Calculated properties

* NbSi₄C₅ (space group P3m1), Liᵢ⁰, vs. pure elements, 70 atoms/cell: optB88-vdW (remark: doubtful: it includes the strain energy of another functional's geometry) E_form 0.87 eV
* Hf2Zr5NbN8 (space group P2/m), neutral Nb-on-Zr antisite (site 2 of 2), 32-atom cell, from the pure elements: DFT-PBEsol E_form 1.54 eV
* Ag₆InSb (space group P4/mmm), Vac(Sb)⁰, vs. pure elements, 32 atoms/cell: rVV10 (remark: doubtful: it includes the strain energy of another functional's geometry) E_form 0.28 eV
* Pb8S5Se3 (space group Pmm2), neutral Se vacancy (site 1 of 3), 32-atom cell, from the pure elements: DFT-PBEsol E_form 2.08 eV
* ordered In₀.₈₇₅Al₀.₁₂₅P₀.₅As₀.₅ (space group Pm), Vac(In)⁰ (site 7 of 7), vs. pure elements, 32 atoms/cell: DFT-PBEsol (remark: doubtful) E_form 3.67 eV
* KMnCl₃ (potassium manganese chloride) (space group I4/mcm), Vac(Mn)⁰, vs. pure elements, 30 atoms/cell: DFT (LDA) (remark: doubtful: it includes the strain energy of another functional's geometry) E_form 1.17 eV
* Cs₂NaVO₄ (space group P2₁/m), Va(Cs)⁰ (7-fold site), vs. pure elements, 32 atoms/cell: DFT-PBEsol (remark: doubtful) E_form 4.38 eV
* AuAg₂In (space group P4/mmm), Vac(Au)⁰, vs. pure elements, 32 atoms/cell: GAM (remark: doubtful: it includes the strain energy of another functional's geometry) E_form 0.84 eV
* Ti₅Te₈ (space group C2/m), Vac(Te)⁰ (site 1 of 3), in the tellurium-rich limit, using a cell of 26 atoms: mBEEF (remark: doubtful: it includes the strain energy of another functional's geometry) E_form 2.56 eV
* ordered InP₀.₁₂₅As₀.₃₇₅Sb₀.₅ (space group Pm), As(Sb)⁰ (site 4 of 4), vs. pure elements, 32 atoms/cell: DFT-HSE06 (remark: doubtful: it includes the strain energy of another functional's geometry) E_form -0.26 eV
* InAl₅P₂As₄ (space group Pm), Oᵢ⁰, vs. pure elements, 24 atoms/cell: DFT-r2SCAN E_form -2.09 eV
* ordered Sn₀.₅Ge₀.₀₆₂₅Si₀.₄₃₇₅ (space group P-4), Vac(Sn)⁰ (site 4 of 4), vs. pure elements, 32 atoms/cell: SCAN (remark: doubtful: it includes the strain energy of another functional's geometry) E_form 1.85 eV
* In₅AlPSb₅ (space group P1), Al(In)⁰ (site 1 of 5), vs. pure elements, 36 atoms/cell: DFT-HSE06 (remark: doubtful: it includes the strain energy of another functional's geometry) E_form -0.30 eV
* Ti4RhCo (space group P4/mmm), neutral Rh-on-Co antisite, 24-atom cell, from the pure elements: DFT-HSE06 (remark: doubtful: it includes the strain energy of another functional's geometry) E_form -1.23 eV
* In3Ga4AlN8 (space group Pm), neutral Al-on-Ga antisite (site 2 of 4), 32-atom cell, from the pure elements: DFT-PBEsol E_form -1.59 eV
* ordered In₀.₅Ga₀.₅BAs₂ (space group P1), Vac(Ga)⁰, vs. pure elements, 32 atoms/cell: DFT-HSE06 (remark: doubtful: it includes the strain energy of another functional's geometry) E_form 2.88 eV
* Sr₂Ir₃AgGa₄ (space group P-4m2), Oᵢ⁰, vs. pure elements, 30 atoms/cell: r²SCAN+D3(BJ) (remark: doubtful: it includes the strain energy of another functional's geometry) E_form -2.20 eV
* Cd₅ZnS₅Te (space group Cm), Hᵢ⁰, vs. pure elements, 36 atoms/cell: r²SCAN+D3(BJ)+SOC (remark: doubtful: it includes the strain energy of another functional's geometry) E_form 1.90 eV
* Cu₂In (space group Fd-3m), Bᵢ⁰, in the indium-rich limit, using a cell of 24 atoms: PET-MAD-S 1.6 (machine-learned potential) E_form 2.35 eV
* Hf₅TiN₆ (space group P-6m2), Ti(Hf)⁰ (site 1 of 3), vs. pure elements, 48 atoms/cell: SevenNet-0 (machine-learned potential) E_form 0.11 eV
* K₂TiWN₄ (space group I-4), Vac(N)⁰, vs. pure elements, 40 atoms/cell: PET-OMat-S (machine-learned potential) E_form 2.35 eV
* PdNi₂InSb (space group P3m1), In(Pd)⁰, vs. pure elements, 30 atoms/cell: DFT-PBEsol (remark: doubtful) E_form 0.53 eV
* Pb₄Cd₂SnTe₇ (space group Cm), Cd(Pb)⁰ (site 2 of 4), vs. pure elements, 42 atoms/cell: DFT-HSE06 (remark: doubtful: it includes the strain energy of another functional's geometry) E_form 0.19 eV
* ScZr₄Ni₅Sn₅ (space group R3m), Vac(Zr)⁰ (site 4 of 4), vs. pure elements, 45 atoms/cell: DFT-PBEsol E_form 4.88 eV
* Rb₂Zn₂OS₂ (space group C2/m), Oᵢ⁰, vs. pure elements, 28 atoms/cell: DFT-r2SCAN E_form -0.58 eV
* TiPdAl (space group P6₃/mmc), Vac(Al)⁰, vs. pure elements, 36 atoms/cell: N12 (remark: doubtful: it includes the strain energy of another functional's geometry) E_form 2.23 eV
* Ga7N3As4 (space group R3), neutral Ga vacancy (site 1 of 3), 42-atom cell, from the pure elements: r²SCAN+D3(BJ)-ATM E_form 2.98 eV
* SrBi₂Al₂O₇ (space group R32), Vac(O)⁰ (2-fold site), vs. pure elements, 48 atoms/cell: DFT-PBEsol E_form 5.56 eV
* Sr₃Mn₂FeO₉ (space group P3m1), Vac(Mn)⁰ (site 1 of 2), vs. pure elements, 45 atoms/cell: DFT-PBEsol E_form 5.50 eV
* Y3NiIn5 (space group P31m), neutral In vacancy (12-fold site), 27-atom cell, from the pure elements: PET-MAD-S 1.6 (machine-learned potential) E_form 1.93 eV
* Mn₅PtNi₆ (space group Pmmm), Oᵢ⁰, vs. pure elements, 24 atoms/cell: DFT-r2SCAN (remark: doubtful: it relaxed to a cell whose proportions differ from the given one's by over 8%) E_form -0.68 eV
* LiSc2RuO6 (space group P21/c), neutral Ru vacancy, 40-atom cell, from the pure elements: r²SCAN+D3(BJ) (remark: not the ground state) E_form 8.75 eV